DFT results

According to transition-state theory on r²SCAN+rVV10, one H2O molecule in amorphous-phase GeO2 (at one cell's bottleneck, in a ring of 9 Ge and 9 O atoms, centred 2.26 Å from the nearest atom of the undisturbed glass, closest contact H to O 1.86 Å) (remark: not checked against measurements; a learned potential made the glass; may hold only below about 10^-1 Pa; a lower path may be missing; uncertain by an order of magnitude or more; a real film may be far more permeable) has a log₁₀ gas permeability in mol·m/(m²·s·Pa), that cell, dilute limit, 25 °C of -13.5.
According to transition-state theory on r²SCAN+rVV10, one H2O molecule in amorphous Si46N32C26H28 (SiCN:H, [H] = 21 at.%) (at one cell's bottleneck, in a ring of 8 Si, 4 C and 4 N atoms, centred 1.68 Å from the nearest atom of the undisturbed glass, closest contact H to N 1.52 Å) (remark: not checked against measurements; the glass is a bond-switching model; for the intact gas, which may also react with the glass; uncertain by an order of magnitude or more; a real film may be far more permeable) has a log₁₀ gas permeability in mol·m/(m²·s·Pa), that cell, dilute limit, 200 °C of -22.9 and a log₁₀ gas permeability in mol·m/(m²·s·Pa), that cell, dilute limit, 400 °C of -20.7.
According to transition-state theory on r²SCAN+rVV10, one Ar atom in amorphous-phase Zr2Al2O7 (remark: not checked against measurements; a learned potential made the glass; uncertain by an order of magnitude or more; a real film may be far more permeable; in some cells a lower path may be missing, or one of the path's saddles is unconfirmed, so the barrier may be too low) has a log10 permeability in mol/(m s Pa) at 25 °C (dilute-gas limit, median of 5 cells) of -108.6, a log10 permeability in mol/(m s Pa) at 200 °C (dilute-gas limit, median of 5 cells) of -73.8 and a log10 permeability in mol/(m s Pa) at 400 °C (dilute-gas limit, median of 5 cells) of -56.2.
According to transition-state theory on r²SCAN+rVV10, one N2 molecule in amorphous-phase GeSe2 (at one cell's bottleneck, in a ring of 10 Ge and 10 Se atoms, centred 2.47 Å from the nearest atom of the undisturbed glass, closest contact N to Se 2.96 Å) (remark: not checked against measurements; a learned potential made the glass; the top is approximate, as no saddle converged; uncertain by an order of magnitude or more; a real film may be far more permeable) has a log₁₀ gas permeability in mol·m/(m²·s·Pa), that cell, dilute limit, 25 °C of -22.9, a log₁₀ gas permeability in mol·m/(m²·s·Pa), that cell, dilute limit, 200 °C of -19.8 and a log₁₀ gas permeability in mol·m/(m²·s·Pa), that cell, dilute limit, 400 °C of -18.1.
At the transition-state theory on r²SCAN+rVV10 level, one triplet O2 molecule in B-doped silica glass with B/Si = 4/15 (simulated as Si30B8O72) (at one cell's bottleneck, in a ring of 7 Si, 3 B and 10 O atoms, centred 2.49 Å from the nearest atom of the undisturbed glass, closest contact O to O 2.65 Å) (remark: not checked against measurements; the glass is a bond-switching model; the search can miss sites where the gas takes an electron or reacts; uncertain by an order of magnitude or more; a real film may be far more permeable) shows a log₁₀ gas permeability in mol·m/(m²·s·Pa), that cell, dilute limit, 25 °C of -17.3, a log₁₀ gas permeability in mol·m/(m²·s·Pa), that cell, dilute limit, 200 °C of -16.2, a log₁₀ gas permeability in mol·m/(m²·s·Pa), that cell, dilute limit, 400 °C of -15.6 and a log₁₀ gas permeability in mol·m/(m²·s·Pa), that cell, dilute limit, 900 °C of -14.9.
At the transition-state theory on r²SCAN+rVV10 level, one HCl molecule in amorphous-phase GeS2 (bottleneck of one cell, d(center–nearest atom) = 2.37 Å in the unperturbed host, guest–host d_min = 2.01 Å for H···S) (remark: not checked against measurements; a learned potential made the glass; may hold only below about 10^4 Pa; for the intact gas, which may also react with the glass; uncertain by an order of magnitude or more; a real film may be far more permeable) shows a log₁₀ gas permeability in mol·m/(m²·s·Pa), that cell, dilute limit, 25 °C of -21.5.
According to transition-state theory on r²SCAN+rVV10, one N2 molecule in a-SiN:H with 20 at.% H (Si44N62H26 model) (at one cell's bottleneck, in a ring of 10 Si and 10 N atoms, centred 1.68 Å from the nearest atom of the undisturbed glass, closest contact N to H 2.06 Å) (remark: not checked against measurements; the glass is a bond-switching model; for the intact gas, which may also react with the glass; uncertain by an order of magnitude or more; a real film may be far more permeable) has a log₁₀ gas permeability in mol·m/(m²·s·Pa), that cell, dilute limit, 25 °C of -36.2, a log₁₀ gas permeability in mol·m/(m²·s·Pa), that cell, dilute limit, 200 °C of -28.5 and a log₁₀ gas permeability in mol·m/(m²·s·Pa), that cell, dilute limit, 400 °C of -24.5.
At the transition-state theory on r²SCAN on r²SCAN+rVV10 geometries level, one Kr atom in amorphous HfAl2O5 (remark: not checked against measurements; a learned potential made the glass; uncertain by an order of magnitude or more; a real film may be far more permeable; in some cells one of the path's saddles is unconfirmed, so the barrier may be too low, or a lower path may be missing) shows a log10 permeability in mol/(m s Pa) at 25 °C (dilute-gas limit, median of 5 cells) of -133.4, a log10 permeability in mol/(m s Pa) at 200 °C (dilute-gas limit, median of 5 cells) of -89.5 and a log10 permeability in mol/(m s Pa) at 400 °C (dilute-gas limit, median of 5 cells) of -67.3.